Computed values

Fm-3m LiF(100) on Fm-3m KBr(110), fit 2
functional: r2SCAN+rVV10
work of separation W$_{sep}$: 0.239 J m⁻²
closest atomic contact across the interface: 2.78 Å
interface dipole potential: -0.0638 eV

I4/mcm Hf2Si(211) on Fm-3m CaS(100), fit 2
functional: r2SCAN+rVV10
remark: this method failed a lab check: work of separation
work of separation W$_{sep}$: 1.01 J m⁻²

Im-3m W(110) on Cmcm V2B3(111), fit 2
functional: r2SCAN+rVV10
work of separation W$_{sep}$: 4.82 J m⁻²
closest atomic contact across the interface: 2.14 Å
contact potential difference: 0.254 eV

Fm-3m CdF2(111) on Fm-3m BaS(100)
functional: r2SCAN+rVV10
work of separation W$_{sep}$: 0.680 J m⁻²
closest atomic contact across the interface: 2.62 Å
interface dipole potential: 1.63 eV

cubic TlBr(110) with a hexagonal Ti(10$\bar{1}$0) overlayer
functional: r2SCAN+rVV10
remark: this method failed a lab check: work of separation
work of separation W$_{sep}$: 1.83 J m⁻²

TiO$_{2}$(101) (I4$_{1}$/amd) with an orthorhombic NaAlF$_{4}$(010) overlayer
functional: r2SCAN+rVV10
work of separation W$_{sep}$: 0.410 J m⁻²
closest atomic contact across the interface: 2.35 Å
interface dipole potential: 0.150 eV

F-43m InP(110) on Fm-3m PbSe(110)
functional: r2SCAN+rVV10
work of separation W$_{sep}$: 0.972 J m⁻²
closest atomic contact across the interface: 2.68 Å
interface dipole potential: 0.639 eV

cubic SiC$_{2}$N$_{4}$(100) with a fcc Au(100) overlayer
functional: r2SCAN+rVV10
remark: this method failed a lab check: work of separation
work of separation W$_{sep}$: 1.09 J m⁻²

cubic ZnS(110) with a rhombohedral Zr$_{3}$O(10$\bar{1}$1) overlayer
functional: r2SCAN+rVV10
remark: this method failed a lab check: work of separation
work of separation W$_{sep}$: 2.23 J m⁻²

chalcopyrite CaGeN$_{2}$(110) with a rhombohedral Sb$_{2}$Te$_{3}$(0001) overlayer
functional: r2SCAN+rVV10
work of separation W$_{sep}$: 0.395 J m⁻²
closest atomic contact across the interface: 3.16 Å
interface dipole potential: 0.330 eV

cubic GaAs(110) with a tetragonal ZnSiAs$_{2}$(110) overlayer
functional: r2SCAN+rVV10
work of separation W$_{sep}$: 1.71 J m⁻²
closest atomic contact across the interface: 2.39 Å
interface dipole potential: 0.104 eV

orthorhombic MgGeN$_{2}$(100) with a hexagonal ZnO(10$\bar{1}$0) overlayer, fit 2
functional: r2SCAN+rVV10
work of separation W$_{sep}$: 3.16 J m⁻²
closest atomic contact across the interface: 1.86 Å
interface dipole potential: 0.112 eV

I-42m Ag2ZnSnS4(001) on I41/amd TiO2(112)
functional: r2SCAN+rVV10
work of separation W$_{sep}$: 0.417 J m⁻²
closest atomic contact across the interface: 2.34 Å
interface dipole potential: -0.291 eV

orthorhombic Sr$_{2}$Sn(001) with a cubic Xe(100) overlayer
functional: r2SCAN+rVV10
work of separation W$_{sep}$: 0.135 J m⁻²
closest atomic contact across the interface: 3.64 Å
interface dipole potential: -0.543 eV

monoclinic Al$_{2}$O$_{3}$(100) with a tetragonal BaSrTi$_{2}$O$_{6}$(110) [perovskite (100)] overlayer
functional: r2SCAN+rVV10
work of separation W$_{sep}$: 2.06 J m⁻²
closest atomic contact across the interface: 1.93 Å
interface dipole potential: -0.595 eV

matlockite-type PbBrF(001) with a hexagonal Co(0001) overlayer
functional: r2SCAN+rVV10
remark: this method failed a lab check: work of separation
work of separation W$_{sep}$: 0.604 J m⁻²